DFT results

## Cs3I6La in No. 84
HSE06 hybrid DFT results
calculated least direct gap: 4.36 eV
calculated band gap with spin-orbit coupling: 4.02 eV